Within PBEsol on rescaled r2SCAN geometries, a free-standing 0.46 nm thick (112) film of titanium trialuminide (Al3Ti) (I4/mmm, #139) (D022 structure, 2 atomic layers) (remark: not checked against measurements) is found to have an energy per atom relative to the bulk crystal at 0 K of 0.657 eV per atom and a surface excess energy based on nominal area at 0 K of 1.54 J m-2.
Within r2SCAN ΔSCF on r2SCAN+rVV10 geometries, a Si atom (in C3H9Si; bonded to 3 C, and to N of the surface) of the adsorbed product of the step N-H* + SiMe3Cl → N-SiMe3* + HCl on β-Si3N4(0001) slab terminated by 6.0 NH2 and 6.0 NH per square nanometer of surface (adsorbed at a surface density of 0.67 × 10¹⁴ per cm²) (remark: its lab check passed, but had no case like this; the product may have lower forms) is found to have a binding energy E_b of the silicon 2p3/2 level with respect to the vacuum level of the surface without adsorbates (calibrated to one measured line) of 104.60 eV, a Si 2p3/2 core-level shift with respect to the substrate line of -0.07 eV, an initial-state Si 2p3/2 chemical shift referenced to the substrate signal of -0.49 eV and a core-hole screening contribution to the Si 2p3/2 BE shift relative to the substrate signal of 0.42 eV.
Interstitial H in wurtzite ZnO (P63mc) (charge +1, C3v symmetry, local vibrational mode: the highest of 3, mainly a stretch of O-H) was studied in r²SCAN, where its harmonic vibrational wavenumber equals 3696 cm^-1, its harmonic frequency with the defect's H replaced by D equals 2687 cm^-1 and its harmonic wavenumber after ¹⁶O → ¹⁸O isotopic substitution of one oxygen atom 0.97 Å from the defect's hydrogen equals 3684 cm^-1.
Within HSE06 (relaxed in HSE06), O2 as a molecular interstitial in an amorphous oxide with cation composition In:Zn = 1:1 (at a site beside a void where it rests at charge 0 as a triplet O2 molecule, with O bonded to Zn at 2.39 Å, and O bonded to Zn at 2.46 Å) (remark: a learned potential made the glass; not checked against measurements, and a related check on crystals missed; one site in one model; includes a lasting rearrangement of the glass) is found to have an effective correlation energy U of 0.29 eV.
Si on the Hf site (SiHf) in monoclinic hafnium oxide (P21/c, #14) (most favourable atomic arrangement for each defect charge) was studied in HSE (remark: the supercell may bias an open shell's anisotropy; not checked against measurements), where its lowest principal value of the elastic dipole tensor for q = -1, E_F = E_VBM (positive = expansive) equals -0.4 eV, its P_2 (principal elastic dipole components ordered P_1 ≤ P_2 ≤ P_3, positive = expansive), q = -1, E_F = E_VBM equals 4.1 eV and its largest eigenvalue of the defect force-dipole tensor at charge -1, with the Fermi level at the valence band edge (positive when the defect expands the lattice) equals 8.3 eV.
A C atom (bonded to 3 H and B, and to Ru of the surface; one of 2 alike) of intact adsorbed BMe3 on bare (110) face of RuAl (adsorbed at a surface density of 1.00 × 10¹⁴ per cm²) was studied in r2SCAN+rVV10, where its minimum bond distance r_min(C–H) equals 1.09 Å, its largest bonded C–H distance equals 1.17 Å, its C-B bond distance equals 1.61 Å, its d(C–Ru_surf) equals 2.40 Å and its height h above the top non-H atom of the adsorbate-free slab equals 2.5 Å.
A surface Ru atom (bonded to 9 Ru, and to N of the adsorbate; 1.1 Å below the adsorbate-free surface's top heavy atom) beside intact adsorbed HNMe2 on Ru(0001) with a quarter monolayer of atomic oxygen adsorbed at hcp hollows in a (2×2) arrangement (adsorbed at a surface density of 0.99 × 10¹⁴ per cm²) was studied in RPBE ΔSCF on r2SCAN+rVV10 geometries (remark: its lab check passed, but had no case like this), where its Ru 3d5/2 core-level binding energy relative to E_F (calibrated against one experimental peak) equals 279.69 eV and its Ru 3d5/2 core-level shift with respect to the substrate line equals -0.31 eV.
Within B2GP-PLYP-D3(BJ)//ωB97X-D3(BJ), the gas-phase dissociative electron attachment e⁻ + Mg(NMe2)(OH) → Mg(OH)⁻ + NMe2 (remark: not checked against measurements) is found to have a minimum energy thermochemically required for the reaction at 0 K of 1.79 eV.
A Ga atom (bonded to 4 O; 3.97 Å from the defect) at interstitial H (charge -1; as H on metal; nearest metals Zn at 1.8 Å, In at 1.9 Å, Zn at 3.0 Å, Zn at 3.1 Å and In at 3.2 Å) in amorphous multicomponent oxide with In, Ga and Zn cations in a mole ratio of 4:2:3 was studied in HSE06 on r2SCAN geometries (remark: such values missed their lab check; a learned potential made the glass; usually not the lowest form at this charge), where its gallium-71 quadrupolar coupling C_Q equals 14.2 MHz.
the gas-phase dissociative electron attachment e⁻ + Si(GeH3)(OMe)3 → Si(GeH3)(OMe)2⁻ + OCH3 was studied in B2GP-PLYP-D3(BJ)//ωB97X-D3(BJ) (remark: not checked against measurements), where its minimum energy thermochemically required for the reaction at 0 K equals 3.50 eV.
Within HISS, Hg on the Ga site (HgGa) in IGZO (InGaZnO4) (P2/m, #10) (no cation disorder, net spin moment per supercell 1 μB in charge state 0 and 0 μB in charge state -1) (remark: such values missed their lab check) is found to have a luminescence band width at 0 K for capture of an electron by the defect with charge 0 of 0.48 eV and a spectral width of the emission at T = 0 K (h⁺ capture, initial q = -1) of 0.44 eV.
Within ωB97M-V//ωB97X-D3(BJ), the gas-phase ion-pair formation e⁻ + n-C3F7 → C2F5⁺ + CF2⁻ + e⁻ (parent molecule: heptafluoropropyl radical) (remark: not checked against measurements) is found to have a minimum energy thermochemically required for the reaction at 0 K of 11.21 eV.
The (213) face of tantalum trialuminide (Al3Ta) (I4/mmm, #139) (outer planes as cut: Al/Ta/Al/Al at depths of 0.0/0.4/0.7/1.1 Å, axes: 3.8 × 3.8 × 8.6 Å) was studied in r2SCAN+rVV10//rev-vdW-DF2 (remark: not checked against measurements), where its specific surface energy (at mid-range chemical potentials) equals 2.42 J m-2.
Within HSE06 on r2SCAN geometries, the prismatic stacking fault on (11-20) in germanium (Ge) (P63/mmc, #194) (fault vector 1/2[1-101], fault spacing 30 Å) (remark: not checked against measurements; the cell has little or no gap) is found to have a calculated band-gap shrinkage of 0.028 eV, a ΔE_VBM (E_VBM minus that of the perfect crystal) of 0.024 eV, an E_CBM − E_CBM(perfect crystal) of -0.005 eV and a calculated reference band gap, defect-free bulk of 0.384 eV.
CH3CHC(O)CHCHCCH(ads) on Mo(110) was studied in rev-vdW-DF2, where its net Bader charge of the adsorbate equals -2.40 e, its work function change upon adsorption at one adsorbate per 1.12 nm² equals -0.66 eV and its highest harmonic vibrational frequency of the adsorbate equals 3009 cm^-1.
Within RPBE on r2SCAN+rVV10 geometries, a single Ni adatom on free-standing pristine monolayer h-BN under 2% biaxial tensile strain (remark: not checked against measurements) is found to have an activation energy for penetration of the sheet from the site where it lands of 5.13 eV.